Computed values

crystal	symmetry	case	functional	remark	result
CaSc2Te4	I422	-	AM05	-	calculated smallest direct gap 0.614 eV
monoclinic magnesium zinc mercury selenide (Mg2ZnHgSe4)	Cm, No. 8	-2% strain applied along the [100] axis	GGA-PBEsol	-	volume 25.6 Å³ per atom
tetragonal ScHfPb intermetallic	P4/nmm, No. 129	-	WC	-	calculated band gap 0.00 eV
monoclinic InNF	C2/m, No. 12	-	LDA	-	hole mass (harmonic mean over directions) 1.567 m_e
cubic YPb3 intermetallic	Pm-3m, No. 221	-	rev-vdW-DF2	without LO-TO splitting	top optical phonon 113 cm⁻¹
V4GaS8	F-43m	-1.5% biaxial strain in the (001) plane	GGA-PBEsol	-	density of states within about 0.4 eV of the Fermi level 0.630 states/eV per atom; energy relative to the unstrained cell 4.006 meV/atom; mean in-plane stress, positive in tension -2.561 GPa
orthorhombic chromium ruthenium phosphide (CrRuP)	Pnma, No. 62	at 7.5 GPa	GGA-PBEsol	-	largest spin moment on one atom 2.177 μB
GaAlBP3	Cm	-	r²SCAN	-	lattice constant a 12.10 Å; lattice constant b 3.607 Å; lattice constant c 5.231 Å; density 3.231 g/cm³; mean distance to the nearest neighbour 2.116 Å; β of the conventional cell 115.5 °